Relaxed structures from a DFT study of these cases:
- W on Zn's site with added H near the interface of amorphous HfO2 on amorphous InGaZn4O7
- W on Zn's site near the interface of amorphous HfO2 on amorphous InGaZn4O7

They can include metastable forms and reference structures, such as a clean host or a free molecule. Learned potentials proposed many of the starting structures, and made any amorphous part.

A periodic cell (Ga11HHf40In11O157WZn43, charge +4, net moment 1 μB), relaxed in r2SCAN:
264
Lattice="11 0 0 0 11 0 0 0 26.5684" pbc="T T T"
O 4.348 8.63 0.171
O 10.988 7.107 0.516
O 2.948 6.461 0.669
In 1.581 2.447 0.861
O 6.747 8.914 0.94
O 9.738 9.463 0.866
Zn 0.187 10.746 1.036
Zn 7.339 7.065 1.083
O 6.195 5.477 1.332
O 1.35 4.409 1.447
Zn 5.984 1.784 1.465
Zn 2.819 8.323 1.462
O 5.239 10.978 1.516
O 1.836 9.909 1.63
In 8 10.448 1.565
Zn 4.445 5.983 1.927
O 10.969 1.509 2.015
Zn 10.227 7.909 2.129
Zn 3.382 10.997 2.075
O 7.888 1.382 2.27
O 2.718 1.781 2.473
O 9.031 4.061 2.533
Zn 5.513 9.127 2.537
Zn 7.054 4.322 2.628
Ga 9.395 2.294 2.694
O 8.495 7.172 2.715
O 5.637 3.06 2.875
O 4.222 7.738 2.872
Zn 1.577 5.09 3.195
O 0.239 6.475 3.542
O 3.564 5.303 3.564
O 7.122 9.895 3.581
Zn 1.048 1.708 3.74
In 3.792 3.104 3.751
O 10.324 9.123 3.881
O 4.125 10.412 3.886
In 9.188 5.607 3.991
Zn 8.217 8.509 4.293
Zn 5.874 0.15 4.419
O 1.766 3.417 4.391
O 9.999 1.763 4.458
O 7.302 4.698 4.583
Ga 3.722 6.956 4.554
Ga 0.494 7.903 4.668
Zn 10.093 10.854 4.672
O 2.304 8.295 4.871
O 4.945 1.839 5.115
Ga 2.871 10.046 5.107
O 1.394 0.269 5.22
Zn 6.367 3.155 5.196
O 8.338 7.099 5.568
O 10.133 4.83 5.744
O 5.155 7.302 5.689
Zn 1.085 4.48 5.869
Zn 6.631 6 5.932
Zn 9.581 2.967 5.999
O 2.461 5.875 6.024
O 9.133 10.336 6.281
O 0.113 7.694 6.446
O 6.263 10.709 6.428
O 5.488 4.359 6.647
O 7.847 2.287 6.652
Zn 5.563 8.872 6.73
Zn 4.603 0.944 6.774
Ga 1.142 1.215 6.815
O 3.737 9.966 6.772
Ga 7.869 0.439 6.981
O 0.409 2.863 6.957
Zn 3.861 5.145 7.141
In 9.53 6.379 7.162
Zn 2.095 7.351 7.204
Zn 10.513 9.365 7.281
O 2.718 1.141 7.815
O 7.646 5.541 7.875
O 0.181 0.114 7.952
In 6.719 3.533 8.167
O 1.707 8.85 8.311
O 5.261 1.949 8.359
O 3.835 6.799 8.394
Ga 2.8 10.338 8.427
O 2.67 4.208 8.595
O 6.465 8.346 8.564
Zn 0.707 3.75 8.723
O 10.713 5.413 8.662
O 9.802 8.107 8.773
O 7.764 0.172 8.906
Zn 3.493 2.539 9.007
Zn 5.843 0.379 9.278
Zn 4.519 8.299 9.448
In 6.595 6.376 9.463
In 8.209 9.195 9.465
O 4.343 10.213 9.517
Ga 0.384 0.591 9.719
O 7.944 3.119 9.8
O 5.527 4.484 9.936
O 0.473 2.339 10.061
In 3.626 5.506 10.062
In 0.609 8.731 10.051
Ga 9.999 5.853 10.246
O 1.936 10.696 10.295
O 10.249 10.316 10.499
Zn 7.825 1.407 10.555
O 8.24 6.255 10.818
O 5.17 7.119 10.878
O 2.485 7.906 10.947
O 3.452 2.343 10.994
O 5.95 1.083 11.24
O 0.118 7.005 11.206
Zn 8.029 4.238 11.302
In 3.744 0.234 11.391
Zn 5.318 3.052 11.394
O 10.059 4.36 11.361
O 7.84 9.168 11.51
H 5.959 9.421 11.534
Zn 10.454 2.482 11.682
O 5.153 9.542 12.089
O 8.871 1.402 12.21
W 1.829 6.71 12.179
Zn 9.197 10.415 12.155
Zn 2.182 2.973 12.262
O 1.417 4.944 12.45
Zn 8.061 7.474 12.463
Ga 4.906 7.757 12.696
O 3.546 6.457 12.904
O 0.685 2.001 13.141
Zn 10.243 5.062 13.097
Zn 6.141 0.002 13.206
O 5.173 3.928 13.168
O 8.145 4.068 13.243
O 4.062 0.671 13.432
O 6.411 7.045 13.478
O 1.329 7.788 13.545
Ga 8.254 2.305 13.811
O 9.39 6.711 13.758
O 10.048 10.032 13.822
Zn 6.573 5.065 13.886
Zn 0.576 0.251 14.145
O 6.547 1.729 14.085
O 2.838 3.18 14.192
Zn 3.785 4.975 14.236
Zn 10.476 8.216 14.383
O 7.038 9.701 14.376
O 4.319 8.466 14.57
Hf 4.734 2.307 14.709
O 10.624 4.477 14.891
Zn 3.882 10.404 14.957
O 9.249 1.526 15.124
Hf 1.02 3.044 15.091
O 1.911 10.056 15.067
Hf 2.361 7.942 15.473
Hf 6.409 7.93 15.534
Hf 8.658 10.311 15.464
O 7.124 5.935 15.609
O 2.843 5.992 15.601
Hf 9.166 5.707 15.699
O 0.79 1.277 15.866
O 4.872 3.983 15.91
O 0.417 7.57 15.982
O 8.464 8.206 15.967
O 4.652 0.858 16.137
O 8.243 3.948 16.203
O 10.34 9.91 16.529
O 7.58 0.472 16.657
O 1.786 3.623 16.828
O 5.197 6.692 16.948
O 5.795 9.222 16.977
Hf 8.776 2.189 17.143
Hf 1.25 10.647 17.091
O 2.725 8.924 17.193
Hf 6.5 4.695 17.341
Hf 3.273 4.936 17.332
O 9.742 6.161 17.518
Hf 10.343 8.107 17.708
Hf 5.831 0.202 17.756
O 10.13 3.578 18.103
O 2.022 1.034 18.211
O 10.152 1.059 18.221
O 7.185 2.832 18.209
Hf 4.427 8.066 18.214
O 4.816 4.288 18.465
Hf 0.84 2.555 18.606
O 3 6.493 18.56
O 7.442 5.756 18.698
O 0.362 9.66 18.726
O 8.768 8.733 18.853
O 4.622 10.021 18.957
O 7.385 0.241 19.115
O 2.245 4.044 19.238
O 5.094 1.584 19.27
Hf 9.282 5.094 19.317
O 0.455 7.223 19.347
Hf 9.33 10.689 19.592
O 5.572 7.577 19.832
Hf 4.136 3.349 20.142
Hf 7.101 1.989 20.333
Hf 1.731 5.829 20.271
Hf 7.602 7.879 20.322
O 8.5 3.64 20.427
O 0.509 2.159 20.549
Hf 1.061 8.943 20.526
Hf 4.301 0.075 20.61
O 2.352 10.502 20.62
O 10.826 4.886 20.702
O 8.907 1.185 20.833
O 8.845 6.495 20.907
O 2.624 7.67 20.981
O 5.853 3.483 21.122
O 10.788 10.456 21.102
O 3.287 1.823 21.166
O 3.521 5.057 21.277
O 8.306 9.577 21.264
O 6.085 0.623 21.527
Hf 9.867 2.771 21.685
Hf 4.665 7.406 21.728
Hf 1.535 0.915 21.892
O 4.668 9.507 21.89
O 10.91 7.986 22.047
O 6.663 8.053 22.193
O 1.339 5.87 22.39
Hf 10.103 6.01 22.546
O 7.845 2.569 22.703
O 5.745 5.919 22.668
Hf 6.511 10.095 22.778
O 1.643 3.13 22.931
Hf 9.879 9.881 22.905
O 10.774 1.22 23.003
Hf 6.494 4.092 23.004
O 1.475 9.736 22.957
O 10.248 4.022 23.228
Hf 2.856 4.578 23.201
O 3.614 7.343 23.434
Hf 1.577 7.704 23.408
O 8.221 5.504 23.451
O 8.25 10.902 23.563
O 2.508 0.914 23.728
O 4.582 3.481 23.659
O 8.851 8.231 23.748
Hf 7.07 7.11 24.119
O 5.688 0.606 24.285
O 10.965 6.764 24.443
O 6.038 8.915 24.537
Hf 0.432 2.52 24.575
Hf 7.732 1.502 24.7
O 10.724 9.739 24.787
Hf 4.059 1.874 24.912
Zn 9.061 4.202 24.947
O 2.449 5.682 24.857
O 7.13 3.57 24.989
Hf 1.821 10.442 24.95
O 9.491 2.128 25.188
O 2.131 8.445 25.241
O 5.593 6.134 25.297
O 2.35 2.952 25.527
Hf 3.896 7.172 25.501
Hf 9.865 8.095 25.641
O 10.905 4.165 25.74
O 3.609 0.053 25.857
O 8.199 6.995 25.897
O 0.828 0.894 26.03
Hf 5.526 10.184 26.115
O 7.291 0.347 26.313
Zn 5.87 4.394 26.266
Hf 1.103 5.609 26.422
O 5.053 2.618 26.489

A periodic cell (Ga11HHf40In11O157WZn43, charge +3), relaxed in r2SCAN:
264
Lattice="11 0 0 0 11 0 0 0 26.5684" pbc="T T T"
O 4.362 8.664 0.184
O 0.005 7.138 0.535
O 2.946 6.496 0.666
In 1.586 2.501 0.817
O 6.752 8.914 0.94
O 9.738 9.486 0.878
Zn 0.179 10.781 1
Zn 7.347 7.072 1.078
O 6.194 5.492 1.338
O 1.363 4.45 1.418
O 5.289 0.009 1.482
Zn 6.002 1.822 1.459
Zn 2.804 8.347 1.461
O 1.835 9.946 1.594
In 7.988 10.46 1.566
Zn 3.404 0.047 1.941
Zn 4.443 6.007 1.916
O 10.973 1.548 1.979
Zn 10.214 7.932 2.132
O 7.893 1.408 2.234
O 2.725 1.81 2.419
O 9.034 4.101 2.501
Zn 5.486 9.135 2.505
Ga 9.395 2.332 2.646
Zn 7.06 4.348 2.626
O 8.486 7.187 2.725
O 5.664 3.07 2.901
O 4.195 7.743 2.888
Zn 1.575 5.104 3.177
O 3.569 5.291 3.526
O 0.227 6.476 3.542
O 7.105 9.901 3.574
Zn 1.044 1.733 3.693
In 3.788 3.115 3.72
O 4.113 10.434 3.773
O 10.311 9.123 3.875
In 9.191 5.623 3.99
Zn 8.195 8.521 4.306
Zn 5.851 0.134 4.408
O 9.965 1.798 4.41
O 1.758 3.424 4.36
O 7.331 4.68 4.591
Ga 3.689 6.927 4.564
Zn 10.087 10.889 4.584
Ga 0.462 7.898 4.675
O 2.266 8.31 4.86
Ga 2.844 10.064 4.967
O 4.927 1.821 5.072
O 1.369 0.279 5.16
Zn 6.351 3.147 5.165
O 8.296 7.1 5.575
O 5.124 7.276 5.708
O 10.123 4.856 5.754
Zn 1.082 4.465 5.857
O 2.449 5.893 5.933
Zn 6.597 5.971 5.913
Zn 9.516 2.996 5.95
O 9.101 10.384 6.168
O 6.27 10.728 6.446
O 0.069 7.691 6.459
O 5.411 4.333 6.569
O 3.776 9.976 6.597
Zn 4.616 0.974 6.735
O 7.814 2.335 6.707
Zn 5.608 8.844 6.743
Ga 1.073 1.182 6.779
O 0.33 2.823 6.87
Ga 7.887 0.473 6.973
Zn 3.825 5.182 7.14
Zn 2.035 7.397 7.12
In 9.442 6.36 7.188
Zn 10.378 9.385 7.218
O 2.643 1.084 7.797
O 0.095 0.11 7.925
O 7.568 5.486 7.914
In 6.549 3.56 8.188
Ga 2.877 10.277 8.184
O 1.631 8.963 8.259
O 5.25 1.836 8.377
O 2.549 4.054 8.355
O 3.526 6.844 8.377
O 6.55 8.393 8.456
Zn 0.595 3.677 8.639
O 10.607 5.362 8.694
O 9.644 8.107 8.686
O 7.865 0.202 8.869
Zn 3.461 2.481 8.982
Zn 5.864 0.103 9.092
In 6.431 6.482 9.408
O 4.202 10.124 9.451
O 5.148 4.766 9.597
In 8.115 9.214 9.591
Ga 0.398 0.508 9.693
Zn 3.929 8.19 9.757
In 3.062 5.395 9.946
In 0.415 8.446 9.851
O 0.376 2.271 9.96
O 7.126 3.147 10.248
Ga 9.908 5.728 10.314
O 10.354 10.178 10.451
Zn 7.745 1.379 10.592
O 8.144 6.207 10.818
O 1.947 10.98 10.757
O 3.684 2.336 10.926
O 5.31 7.462 10.862
O 2.256 8.214 10.951
O 6.18 0.335 11.071
H 1.88 10.053 11.065
Zn 5.283 3.538 11.166
O 0.072 6.894 11.195
In 4.079 0.216 11.401
O 9.951 4.252 11.415
Zn 7.942 4.284 11.52
Zn 10.662 2.473 11.725
O 8.017 9.158 11.676
O 9.003 1.384 12.103
W 1.832 6.727 12.201
Zn 9.456 10.422 12.15
Zn 2.582 2.432 12.522
Zn 8.055 7.387 12.521
Ga 4.99 7.809 12.636
O 4.695 9.62 12.675
O 1.253 5.144 12.765
Zn 6.579 10.429 12.799
O 3.56 6.568 12.86
O 5.226 3.981 13.033
O 0.805 2.012 13.209
Zn 10.224 4.977 13.181
O 3.773 1 13.367
O 8.162 3.997 13.42
O 6.386 6.997 13.527
O 1.4 7.944 13.516
Ga 8.268 2.161 13.723
O 6.582 1.452 13.75
O 9.425 6.688 13.775
O 10.161 10.059 13.867
Zn 6.572 4.947 14.14
Zn 0.692 0.277 14.229
Zn 3.882 5.029 14.175
O 2.971 3.296 14.318
Zn 10.547 8.193 14.342
O 7.187 9.558 14.431
Hf 4.934 2.223 14.589
Zn 4.019 10.361 14.594
O 10.666 4.477 15
O 4.426 8.383 14.96
O 9.258 1.51 15.108
Hf 1.142 3.135 15.143
O 2.056 10.11 15.103
Hf 2.418 7.984 15.455
Hf 8.778 10.291 15.508
O 2.929 6.01 15.589
Hf 6.451 7.937 15.564
O 5.346 3.954 15.673
O 7.233 6.037 15.714
Hf 9.275 5.795 15.775
O 0.867 1.361 15.932
O 4.829 0.786 16.01
O 0.446 7.505 15.968
O 8.677 8.202 16.058
O 8.333 4.046 16.321
O 10.495 9.959 16.526
O 7.667 0.455 16.68
O 1.841 3.714 16.907
Hf 8.839 2.228 17.13
O 5.174 6.539 17.07
O 5.993 9.136 17.132
Hf 1.383 10.67 17.116
O 2.693 8.876 17.258
Hf 6.554 4.722 17.356
Hf 3.309 5.079 17.383
O 9.825 6.188 17.62
Hf 5.892 0.185 17.73
Hf 10.419 8.145 17.692
O 10.166 1.082 18.239
O 7.249 2.816 18.232
O 10.173 3.588 18.17
Hf 4.466 8.086 18.209
O 2.106 1.064 18.265
O 4.804 4.164 18.346
Hf 0.895 2.582 18.608
O 3.032 6.524 18.678
O 0.418 9.697 18.741
O 7.466 5.807 18.775
O 8.849 8.745 18.884
O 4.591 10.049 18.908
O 7.396 0.209 19.138
O 5.136 1.577 19.261
O 2.26 4.065 19.319
Hf 9.301 5.109 19.35
O 0.517 7.245 19.392
Hf 9.366 10.707 19.586
O 5.571 7.598 19.845
Hf 4.157 3.34 20.114
Hf 7.126 1.987 20.313
Hf 1.736 5.835 20.337
Hf 7.628 7.866 20.29
O 8.504 3.656 20.468
Hf 1.081 8.952 20.54
Hf 4.332 0.078 20.59
O 0.532 2.16 20.552
O 2.385 10.502 20.657
O 8.929 1.196 20.837
O 10.83 4.894 20.756
O 8.876 6.516 20.942
O 5.872 3.492 21.103
O 2.611 7.672 21.104
O 10.798 10.451 21.111
O 3.323 1.831 21.152
O 3.562 5.069 21.315
O 8.3 9.578 21.28
O 6.105 0.634 21.532
Hf 9.894 2.783 21.675
Hf 4.689 7.384 21.738
Hf 1.566 0.935 21.898
O 4.724 9.498 21.851
O 10.939 7.976 22.071
O 6.695 8.016 22.184
O 1.359 5.843 22.441
Hf 10.117 6.023 22.578
O 7.872 2.56 22.726
O 5.76 5.909 22.714
Hf 6.57 10.069 22.724
O 1.657 3.099 22.9
Hf 9.916 9.874 22.915
O 10.8 1.218 23.014
Hf 6.519 4.077 22.993
O 1.452 9.745 22.98
Hf 2.877 4.539 23.219
O 10.267 4.011 23.251
Hf 1.636 7.704 23.397
O 8.243 5.494 23.469
O 3.684 7.429 23.471
O 8.281 10.892 23.564
O 2.576 0.889 23.715
O 4.614 3.465 23.651
O 8.893 8.206 23.747
Hf 7.09 7.106 24.122
O 5.706 0.626 24.305
O 0.011 6.773 24.481
O 6.091 8.93 24.522
Hf 0.425 2.546 24.559
Hf 7.757 1.496 24.682
O 2.497 5.708 24.844
O 10.725 9.769 24.82
Hf 4.086 1.868 24.91
O 7.131 3.568 24.996
Zn 9.063 4.202 24.967
Hf 1.831 10.452 24.951
O 9.502 2.143 25.213
O 2.142 8.461 25.248
O 5.62 6.164 25.33
O 2.363 2.988 25.465
Hf 3.924 7.201 25.515
Hf 9.885 8.11 25.65
O 10.919 4.186 25.751
O 3.62 0.073 25.886
O 8.225 7 25.906
O 0.852 0.93 26.015
Hf 5.561 10.2 26.088
O 7.331 0.328 26.291
Zn 5.875 4.408 26.262
Hf 1.113 5.658 26.386
O 5.036 2.65 26.51

A periodic cell (Ga11HHf40In11O157WZn43, charge +2, net moment 1 μB), relaxed in r2SCAN:
264
Lattice="11 0 0 0 11 0 0 0 26.5684" pbc="T T T"
O 4.362 8.646 0.166
O 10.992 7.125 0.525
O 2.947 6.483 0.669
In 1.591 2.477 0.834
O 6.747 8.917 0.947
O 9.737 9.477 0.875
Zn 0.179 10.768 1.019
Zn 7.346 7.072 1.089
O 6.199 5.484 1.332
O 1.357 4.432 1.423
Zn 5.981 1.798 1.463
Zn 2.832 8.339 1.476
O 5.26 10.989 1.493
O 1.851 9.937 1.561
In 7.992 10.453 1.577
Zn 4.449 5.989 1.93
Zn 3.395 0.023 2.03
O 10.969 1.535 1.992
Zn 10.206 7.913 2.137
O 7.886 1.399 2.239
O 2.726 1.802 2.443
O 9.029 4.077 2.523
Zn 5.505 9.132 2.541
Zn 7.052 4.325 2.635
Ga 9.389 2.308 2.681
O 8.478 7.181 2.732
O 5.628 3.072 2.861
O 4.219 7.734 2.883
Zn 1.571 5.093 3.185
O 3.562 5.292 3.538
O 0.219 6.466 3.526
O 7.114 9.896 3.591
Zn 1.042 1.724 3.708
In 3.795 3.107 3.756
O 4.118 10.421 3.842
O 10.307 9.115 3.871
In 9.176 5.616 4.005
O 9.966 1.767 4.438
O 1.761 3.421 4.372
Zn 8.222 8.537 4.355
Zn 5.864 0.112 4.464
O 7.309 4.668 4.59
Ga 3.68 6.937 4.574
Ga 0.464 7.886 4.668
Zn 10.118 10.856 4.675
O 2.264 8.31 4.794
O 1.365 0.265 5.149
O 4.954 1.817 5.099
Ga 2.855 10.041 5.057
Zn 6.377 3.129 5.218
O 8.291 7.078 5.581
O 5.116 7.274 5.717
O 10.115 4.851 5.754
Zn 1.083 4.487 5.866
O 2.445 5.915 5.947
Zn 6.598 5.972 5.929
Zn 9.534 2.987 5.98
O 9.107 10.284 6.225
O 0.063 7.665 6.435
O 6.264 10.71 6.482
O 5.432 4.329 6.588
O 7.835 2.295 6.721
O 3.719 9.933 6.705
Zn 4.588 0.937 6.762
Ga 1.111 1.217 6.751
Zn 5.531 8.834 6.824
O 0.355 2.853 6.868
Ga 7.908 0.423 6.994
Zn 3.847 5.194 7.127
In 9.46 6.382 7.204
Zn 2.016 7.37 7.193
Zn 10.496 9.357 7.324
O 2.708 1.118 7.699
O 0.075 0.186 7.87
O 7.598 5.457 7.925
In 6.567 3.543 8.207
O 1.564 8.937 8.236
O 2.573 4.062 8.321
O 5.271 1.829 8.409
O 3.581 6.81 8.384
Ga 2.787 10.324 8.374
O 6.615 8.35 8.456
Zn 0.609 3.728 8.637
O 10.644 5.4 8.683
O 9.769 8.089 8.795
O 7.864 0.184 8.911
Zn 3.459 2.482 8.95
Zn 5.901 0.087 9.093
In 6.479 6.462 9.432
O 4.332 10.053 9.389
Ga 0.411 0.591 9.635
O 5.187 4.753 9.623
In 8.2 9.18 9.59
Zn 4.086 8.145 9.725
In 3.088 5.361 9.94
O 0.375 2.344 9.957
In 0.631 8.67 10.087
O 2.019 10.826 10.178
O 7.15 3.122 10.269
Ga 9.986 5.91 10.287
O 10.335 10.299 10.443
Zn 7.715 1.344 10.626
O 8.181 6.259 10.812
O 3.662 2.336 10.909
O 5.429 7.474 10.929
O 2.443 7.993 10.932
O 6.092 0.321 11.162
Zn 5.311 3.5 11.167
In 3.936 0.198 11.273
O 0.017 7.051 11.305
Zn 8.027 4.317 11.447
O 10.001 4.357 11.361
Zn 10.677 2.564 11.711
O 8.037 9.229 11.68
H 3.179 8.93 11.952
O 9.013 1.452 12.113
Zn 9.487 10.491 12.141
W 1.853 6.49 12.155
O 3.98 9.367 12.388
Zn 2.615 2.464 12.521
Zn 8.056 7.446 12.491
Ga 4.933 7.72 12.693
O 1.311 4.901 12.76
Zn 6.692 10.592 12.817
O 5.278 3.901 13.039
O 3.612 6.468 13.009
Zn 10.25 5.057 13.138
O 0.833 1.973 13.167
O 3.9 0.933 13.319
O 8.202 4.064 13.384
O 6.42 7.024 13.541
O 1.456 7.878 13.471
Ga 8.334 2.247 13.739
O 6.675 1.48 13.805
O 9.405 6.721 13.801
O 10.142 10.063 13.86
Zn 6.587 4.993 14.071
Zn 0.665 0.279 14.214
Zn 3.91 4.988 14.243
Zn 10.653 8.179 14.177
O 3.005 3.233 14.331
O 7.13 9.614 14.378
Hf 4.979 2.236 14.555
Zn 3.959 10.432 14.667
O 4.471 8.486 14.816
O 10.662 4.466 14.961
O 9.304 1.557 15.12
Hf 1.143 3.122 15.103
O 2.027 10.119 15.067
Hf 2.432 7.946 15.323
Hf 8.765 10.293 15.484
O 2.902 6.006 15.644
Hf 6.462 7.957 15.563
O 5.32 3.992 15.657
Hf 9.271 5.758 15.731
O 7.24 6.043 15.703
O 0.885 1.362 15.917
O 0.451 7.583 15.936
O 4.816 0.83 16.02
O 8.579 8.29 16.084
O 8.309 4.027 16.285
O 10.468 10.002 16.527
O 7.659 0.477 16.655
O 1.811 3.706 16.887
O 5.187 6.608 17.026
Hf 8.829 2.231 17.124
O 5.948 9.188 17.096
Hf 1.398 10.643 17.079
O 2.744 8.892 17.169
Hf 6.544 4.739 17.329
Hf 3.259 5.072 17.408
O 9.805 6.207 17.567
Hf 10.399 8.164 17.644
Hf 5.883 0.209 17.715
O 10.165 3.61 18.148
O 2.095 1.047 18.244
O 7.229 2.831 18.215
Hf 4.443 8.114 18.178
O 10.159 1.103 18.251
O 4.799 4.201 18.344
Hf 0.879 2.564 18.576
O 3.026 6.544 18.687
O 0.444 9.673 18.705
O 7.466 5.811 18.753
O 8.848 8.757 18.888
O 4.589 10.07 18.907
O 7.394 0.235 19.122
O 5.123 1.598 19.257
O 2.248 4.076 19.289
Hf 9.307 5.133 19.326
O 0.486 7.228 19.378
Hf 9.349 10.72 19.578
O 5.566 7.621 19.832
Hf 4.152 3.35 20.104
Hf 7.121 2.009 20.303
Hf 1.721 5.841 20.328
Hf 7.619 7.881 20.285
O 8.504 3.671 20.441
O 0.534 2.173 20.537
Hf 1.066 8.95 20.516
Hf 4.322 0.089 20.585
O 2.375 10.503 20.651
O 8.921 1.21 20.832
O 10.818 4.892 20.753
O 8.863 6.523 20.934
O 3.31 1.841 21.145
O 5.863 3.503 21.097
O 2.593 7.682 21.098
O 10.791 10.454 21.09
O 3.548 5.072 21.298
O 8.29 9.594 21.275
O 6.1 0.641 21.516
Hf 9.894 2.802 21.657
Hf 4.684 7.4 21.721
Hf 1.553 0.937 21.885
O 4.705 9.512 21.858
O 10.926 7.985 22.054
O 6.683 8.036 22.18
O 1.347 5.851 22.431
Hf 10.104 6.031 22.572
O 7.861 2.575 22.712
O 5.761 5.919 22.682
Hf 6.558 10.088 22.725
O 1.656 3.115 22.906
Hf 9.911 9.877 22.904
O 10.792 1.229 22.997
Hf 6.512 4.087 22.992
O 1.436 9.754 22.975
O 10.258 4.019 23.241
Hf 2.875 4.557 23.207
Hf 1.624 7.713 23.381
O 8.233 5.501 23.467
O 3.667 7.389 23.455
O 4.605 3.473 23.646
O 8.277 10.898 23.562
O 2.547 0.899 23.712
O 8.886 8.209 23.735
Hf 7.08 7.117 24.114
O 5.708 0.628 24.284
O 0.002 6.78 24.462
O 6.087 8.936 24.519
Hf 0.428 2.538 24.558
Hf 7.747 1.496 24.686
O 10.715 9.767 24.812
Hf 4.08 1.867 24.9
O 2.484 5.688 24.853
O 7.132 3.57 24.991
Zn 9.063 4.198 24.953
Hf 1.826 10.451 24.953
O 9.499 2.138 25.198
O 2.143 8.456 25.23
O 5.611 6.152 25.308
O 2.359 2.968 25.484
Hf 3.91 7.183 25.508
Hf 9.879 8.108 25.644
O 10.915 4.182 25.739
O 3.625 0.06 25.852
O 8.208 7.017 25.901
O 0.842 0.92 26.018
Hf 5.55 10.191 26.098
O 7.318 0.333 26.297
Zn 5.878 4.401 26.266
Hf 1.109 5.642 26.4
O 5.045 2.632 26.488
